Simulation summary

Formula	Space group	System	Method	Remark	Result
As1 Cd1 Cs1	P4/nmm	-	GGA-PBEsol	without LO-TO splitting	highest Γ-point phonon frequency 168 cm^-1
Ag2 Cu1 Lu3 O6	C2/m	-	r2SCAN meta-GGA	-	formation enthalpy -2.5 eV atom⁻¹
Cu1 F3	P6322	-	r2SCAN meta-GGA	-	V/N 11 Å3/atom
Br3 Cs1	P-1	-	GGA-PBEsol	without LO-TO splitting	highest Γ-point phonon frequency 167 cm^-1
ZnZr3N	Pmmm	-	GAM	-	calculated band gap 0.0 eV
CaScZn4	Pmmm	-	vdW-DF2	-	mean density of states in a window of roughly ±0.2 eV centred on EF 0.675 states/eV per atom
Cu2 S3 Se1 Sn1 Zn1	P1	+2% uniaxial strain along [010]	PET-OMAD-S+D3(BJ) (machine-learned potential)	-	strain energy per atom 1.029 meV per atom; uniaxial stress (+ tensile, − compressive) 0.874 GPa
LaPdAs2	R-3m	-	GGA-PBEsol	-	formation enthalpy -0.9 eV atom⁻¹
Ag1 Au1 Ca1 Ga1 Mg1	C2221	-	r²SCAN+SOC	-	mean density of states in a window of roughly ±0.2 eV centred on EF 0.438 states/eV per atom
Mg3Pd2Cu	P4/mmm	-	PET-OMAD-S (machine-learned potential)	-	elastic tensor component C44 62.52 GPa; polycrystalline Poisson's ratio ν (Hill average) 0.350; longitudinal sound velocity vl (polycrystalline) 4.464 km/s; S-wave velocity of the polycrystalline material 2.142 km/s; elastic Debye temperature θD 288.1 K
Be1 Cd1 S4 Zn2	P-42m	-	r2SCAN meta-GGA	without LO-TO splitting	highest Γ-point phonon frequency 471 cm^-1
ordered BaS0.2Se0.8	Immm	+0.8% uniaxial strain along [010]	GGA-PBEsol	-	V/N 35 Å3/atom
Bi1 Ga1 Se3	R3m	-	HSE06+D3(BJ)	-	formation enthalpy -0.5 eV atom⁻¹
S1 Se3 Sn1 Ti1	P3m1	-	optB88-vdW	-	formation enthalpy -0.8 eV atom⁻¹
Ca4 Cl5 Sb1	Immm	-	r2SCAN meta-GGA	-	wavenumber of the lowest-lying optical phonon at the Brillouin zone centre (negative if imaginary) 45.60 cm^-1; ⟨ε∞⟩ 3.877; n∞ (orientational average) 1.969
Hg1 Rb2 Se4 Si1	I-42m	-	r2SCAN meta-GGA	-	wavenumber of the lowest-lying optical phonon at the Brillouin zone centre (negative if imaginary) 33.34 cm^-1